Simulation summary

Within HSE06, Lu2C3N6 in C2/m (on the lattice of Y2C3N6) is found to have a calculated direct band gap of 3.893 eV.
Within PET-OMAD-S (machine-learned potential), CuNb2Sb3 in P-4m2 (remark: without LO-TO splitting) is found to have a highest-frequency Γ mode without LO–TO splitting of 228 cm^-1.
Li3AgAu2At6 in P31m was studied in AM05 (remark: doubtful: it includes the strain energy of another functional's geometry), where its excess enthalpy over a mechanical mixture of P3m1 LiAgAt2 and P3m1 LiAuAt2 equals 2.462 meV per atom.
Within QSGW, NaCl-type magnesium selenide ((001)-plane biaxial strain: -3%) is found to have a calculated band gap of 3.45 eV. When unstrained MgSe (zincblende, F-43m) is measured, the band gap is 4.0 eV.
Within HSE06, Pt4GaSn in P4/mmm is found to have an atomic volume of 17.8 A^3/atom.
cuprous sulfide in Pn-3m was studied in HSE06 (remark: without LO-TO splitting), where its highest-frequency Γ mode without LO–TO splitting equals 417 cm^-1.
Mg2ZnN2 in I4/mmm (at a pressure of 4 GPa) was studied in r2SCAN, where its average κL at 300 K equals 22.89 W/m·K, its lattice contribution to the thermal conductivity normal to the c axis at 300 K equals 21.61 W/m·K, its lattice thermal conductivity κL along c at 300 K equals 25.45 W/m·K and its isotopically pure lattice thermal conductivity κ_pure at 300 K, averaged over x, y and z equals 24.73 W/m·K.
TbSH in P4/nmm was studied in PBEsol+SOC, where its magnetic moment equals 1.98 Bohr magnetons per atom.
Within mTASK, ordered Cd0.4Zn0.6S0.4Se0.6 in R3m is found to have a hole effective mass (harmonic mean over directions) of 0.514 mₑ.
Within SevenNet-0 (machine-learned potential), LuTaAs2 in P63/mmc is found to have a Voigt–Reuss–Hill shear modulus of 30.72 GPa, a modulus of elasticity (Hill average) of 84.60 GPa, an elastic stiffness c11 of 134.0 GPa, an elastic stiffness c12 of 91.58 GPa, an elastic stiffness c13 of 108.6 GPa and an elastic stiffness c33 of 161.4 GPa.
Within OFR2, TaIrTiAl in F-43m (remark: not the ground state) is found to have an atomic volume of 15.5 A^3/atom.
ordered Cs1.5Rb0.5N3Cl in P4 was studied in r²SCAN+D3(BJ) (remark: doubtful: it includes the strain energy of another functional's geometry), where its ΔEf equals -0.92 eV atom⁻¹.
Within HSE06, ordered Ga0.5Al0.5N in R3m (at a pressure of 4 GPa) is found to have a calculated band gap of 4.23 eV.
ordered HgSn0.5Ge0.5P2 in I-4 was studied in WC, where its ΔEf equals 0.00 eV atom⁻¹.
Within LDA, PdAl in P213 (remark: doubtful) is found to have a DOS within ~0.2 eV of EF of 0.242 states/eV per atom.
Within HSE06, ordered BaAl1.5Ga0.5Te4 in P-42m is found to have a calculated band gap of 2.03 eV.